{"formula": "Sn-doped polar orthorhombic HfO2 (Pca2₁) with Sn on 6.25% of cation sites", "case": "biaxially strained (0%) (001) film, single Hf30Sn2O64 SQS, coherent polarization reversal through the tetragonal structure", "xc": "r²SCAN", "remark": "not checked against measurements", "switching barrier [meV per formula unit]": 81.0, "energy of the reversed state relative to the start, with the dopants left in place [meV per formula unit]": 0.8, "spontaneous polarization (half the charge switched along c) [μC/cm²]": 50.1}
{"formula": "amorphous HfOF2", "case": "reaction Hf(C2H5)3* + F* + C2H6(g) → Hf(C2H5)4* + HF(g) at a top Hf atom (originally bonded to 6 F), lateral cell area of 1.39 nm²", "xc": "r2SCAN+rVV10", "remark": "not checked against measurements; one site of one small amorphous model", "reaction energy of the ligand's uptake [eV]": 3.06}